Calculated properties

[r2SCAN] YbCu [Pnma], (210) surface: energy barrier for NH3 dissociation from the molecularly adsorbed state (r²SCAN) = 0.93 eV, dissociative adsorption barrier of gas-phase NH3 (r2SCAN) = 0.07 eV, final-state energy for NH3 dissociation onto adjacent sites (r2SCAN) = -1.43 eV, TS energy for NH3 bond scission calculated with the r2SCAN meta-GGA = 0.07 eV, r²SCAN adsorption energy E_ads of molecularly adsorbed NH3 = -0.87 eV
[r2SCAN+rVV10] Pt3Ga7 (110) surface [Im-3m, cubic], different surface termination: work function Φ = 4.37 eV
[the free ion's multiplets] EuMg2N2 [P-3m1]: 300 K effective moment of the f-block ion in the free-ion limit = 7.9 Bohr magnetons
[r2SCAN+rVV10] YFeBr [P-3m1]: exfoliation energy = 14.4 meV Å⁻²
[r2SCAN+rVV10] Yb8Si11 [Imm2]: ΔH_f = -0.68 eV/atom
[VASP (PBE, rigid bands)] H|Si2|F at +0.5% strain with 7×10¹² holes per cm²: Stark shift of E_g = -31 meV, applied gate bias = -0.671 V, CET = 1.75 nm
[VASP (PBEsol with hybrid band edges)] WS2 containing 10^19.2 Nb atoms/cm³, grown at 700 °C and anion richness 0.6 (0 = anion-poor, 1 = anion-rich): log₁₀ of the free-hole density n_h in cm⁻³ = 17.96, solute supersaturation Δμ = -0.392 eV
[our DFT code (r2SCAN)] ZnTe containing 10^19 P atoms/cm³, grown at 800 °C and anion richness 0.35 (0 = anion-poor, 1 = anion-rich) (remark: an upper limit): log10 of the number of compensating elementary charges per cm³ = 12
[r2SCAN] CaHgO2 [R-3m]: volume = 17.2 Å^3/atom
[r2SCAN] Ba2CuSi [R3m, rhombohedral]: ΔH_f = -0.32 eV/atom
[r2SCAN] Ca2Pd3Ga [R-3m, rhombohedral]: net spin moment = 0.00 μ_B/atom
[r2SCAN] Hf2Si [I4/mcm, tetragonal]: volume = 18.5 Å^3/atom